Simulation summary

We ran r2SCAN on Pt2IrY3Mg3 (P31m) and found that its density of states within about 0.4 eV of the Fermi level is 0.638 states/eV per atom.

We ran HSE06 on neutral V_Ir (11-fold site) in IrZr (P21/m) (Ir-rich limit, 32-atom supercell) (remark: doubtful: it includes the strain energy of another functional's geometry) and found that its defect formation energy is 2.62 eV.

When Ba2ZnGa4Si3 (P-4m2) is calculated with WC, the density of states within about 0.4 eV of the Fermi level is 0.291 states/eV per atom.

We ran r2SCAN on AlRu3Nb2(110) (P4/mmm) (8.8 Å thick) and found that its calculated band gap is 0.00 eV.

We ran r2SCAN on Pd6TiSr (P4/mmm) and found that its lattice constant a is 4.063 Å and its lattice constant c is 8.073 Å.

When F_O (next to 2 Ru) in RuTaBa2O6 (Cmmm) (1-in-18 replacement) is calculated with r2SCAN, the density of states within about 0.4 eV of the Fermi level is 0.116 states/eV per atom, the spin polarisation near the Fermi level is -55.81 %, the net spin moment of the cell is 2 μB and the largest spin moment on one atom is 0.755 μB.

When neutral V_O in FeBaTeO6 (P312) (27-site supercell) is calculated with r2SCAN, the mean outward shift of the defect site's first shell of neighbours is 0.209 Å and the largest shift of a host atom is 0.536 Å.

When In3Ir(110) (Pnma) (11.1 Å thick) is calculated with r2SCAN, the work function is 4.22 eV.

We ran r2SCAN on Ti_Sc in PdScMg2 (Cmcm) (1-in-6 replacement) and found that its substitution energy is 1.21 eV.

We ran HISS on CdAg2I4 (I-42m) and found that its calculated band gap is 3.39 eV.

We ran HSEsol on MnMgSi(100) (P4/nmm) (9.5 Å thick) (remark: doubtful) and found that its work function is 4.08 eV.

When NiPdSr2As4(110) (Amm2) (7.8 Å thick) is calculated with vdW-DF3-opt2, the density of states within about 0.2 eV of the Fermi level is 0.509 states/eV per atom.

When Sr_Y in WY2O6 (P42/mnm) (1-in-8 replacement) is calculated with MS-PBEl (remark: doubtful: the k-mesh, or the interpolation on it, may be too coarse), the net spin moment of the cell is 0.922 μB and the largest spin moment on one atom is 0.071 μB.

We ran PBEsol on Pt4Ta(001) (I4/m) (11.7 Å thick) and found that its surface energy is 2.44 J/m².

We ran r2SCAN on ordered CaFeO2Br0.5Cl0.5 (Cm) and found that its volume is 16.9 Å³ per atom.

When Pb_Ti in TiSrF5 (C2/c) (1-in-4 replacement) is calculated with r²SCAN+rVV10 (remark: doubtful: it includes the strain energy of another functional's geometry), the substitution energy is 3.65 eV.

When Te substituting for Ta in M-type LuTaO4 (C2/c) (1 in 4) is calculated with N12 (remark: doubtful: it includes the strain energy of another functional's geometry), the substitution energy is 7.24 eV.

We ran MACE-MPA-0 (machine-learned potential) on Rh2ThB2C (I4/mmm) and found that its elastic constant C44 is 40.11 GPa, its Poisson's ratio (Hill average) is 0.346, its longitudinal speed of sound in a polycrystal is 5.283 km/s, its transverse speed of sound in a polycrystal is 2.562 km/s and its elastic Debye temperature is 365.2 K.

When Zr2TiAu (P4/mmm) is calculated with vdW-DF (remark: doubtful: it includes the strain energy of another functional's geometry), the energy of formation is -0.28 eV per atom.

We ran HSE06 on Hf_Zr in a sheet of ZrSe2I2 (dopant: Hf, 16.7%) and found that its height between the outermost atoms is 4.268 Å and its mean distance from the doped site to its 8 nearest neighbours is 2.861 Å.

We ran optB88-vdW on neutral V_Zr (site 3 of 3) in Zr2S3 (C2/m) (S-rich limit, 30-atom supercell) (remark: doubtful: it includes the strain energy of another functional's geometry) and found that its defect formation energy is -1.79 eV.

We ran optB88-vdW on Rb substituting for Ba in Ba2LaTaO6 (C2/m) (25% Rb) and found that its net spin moment of the cell is 0.995 μB and its largest spin moment on one atom is 0.366 μB.

We ran LDA on CdLiPSe4(100) (I-4) (9.3 Å thick) and found that its ionization potential is 5.90 eV.

When the (111) surface of Se (Pm-3m) (6.4 Å film) is calculated with r²SCAN+D3(BJ)-ATM, the density of states within about 0.2 eV of the Fermi level is 0.656 states/eV per atom.

When ordered Hf0.25Ti0.75C (Cmce) is calculated with r2SCAN, the density is 6.740 g/cm³, the mean distance to the nearest neighbour is 2.229 Å, the lattice constant a is 6.217 Å, the lattice constant b is 10.74 Å, the lattice constant c is 5.465 Å and the mean distance from Ti to its 6 nearest neighbours is 2.245 Å.

When a neutral In vacancy (site 3 of 8) in a sheet of In4Se3S (32-atom cell) is calculated with HSE06 (remark: doubtful: a missing or small moment may come from starting with too little spin, or none), the calculated widest gap near the Fermi level is 1.197 eV, the net spin moment of the cell is 0.000 μB and the largest spin moment on one atom is 0.000 μB.

We ran r²SCAN+D3(BJ)-ATM on GaIn5NP4As (R3) and found that its energy of formation is -0.31 eV per atom.

We ran PBEsol on Cr_In in hexagonal GaInO3 (1-in-6 replacement) and found that its lattice constant a is 3.299 Å, its lattice constant c is 11.97 Å, its mean distance from the doped site to its 6 nearest neighbours is 2.021 Å and its change in volume per atom is -2.313 %.

When neutral S_Au in AuHS (Aem2) (relative to the pure elements, supercell of 48 atoms) is calculated with r²SCAN+D4, the defect formation energy is 1.50 eV.

When neutral Pd_Zr in Pd6ZrLa (P4/mmm) (32-site supercell) is calculated with HSE06, the density of states within about 0.4 eV of the Fermi level is 0.277 states/eV per atom.

When Ag5IrSc6(010) (Cmmm) (7.1 Å thick) is calculated with r²SCAN+D3(BJ)+SOC, the work function is 3.69 eV.

We ran HSE06 on RhSbS(001) (P213) (6.0 Å thick) and found that its calculated band gap is 0.89 eV.